GaCuPt2 (space group I4/mmm), Cu_Pt⁰, 32 atoms per supercell, pure elements as reference
functional: HSE06
remark: doubtful: it includes the strain energy of another functional's geometry
ΔEf: 0.83 eV

AuIr3Ca2Ge4 (space group P-4m2), Au_Ge⁰ (site 2 of 3), 30 atoms per supercell, pure elements as reference
functional: PBEsol
ΔEf: 1.43 eV

Ag6Pd3Mn2 (space group C2/m)
functional: PBEsol
net spin moment: 0.78 μB/atom

Co4SiGe (space group Pmn21)
functional: HSE06
remark: doubtful: the cells may be in different spin or electronic states, so their differences needn't come from the stated change
DOS within ~0.4 eV of EF: 0.317 states/eV per atom
spin polarization near EF: -22.39 %
maximum atom-resolved spin moment: 1.520 μB

Fe2BaH6 (space group P6/mmm), (10-11) facet, slab thickness = 12.3 Å
functional: PET-OMat-S (machine-learned potential)
γ_surf: 0.55 J/m^2

OsBiSe (space group P21/c), (010) surface, 12.8 Å film
functional: optPBE-vdW
E_vac − E_CBM: 4.57 eV

InAuNi2 (space group P4/mmm)
functional: r2SCAN
remark: doubtful: the average over energy may be far from the value at the Fermi level itself, and can even change the other way
DOS within ~0.4 eV of EF: 0.550 states/eV per atom

Ga2Cu3Au6 (space group P-1), (100) facet, slab thickness = 9.1 Å
functional: LDA
remark: doubtful
DOS within ~0.2 eV of EF: 0.307 states/eV per atom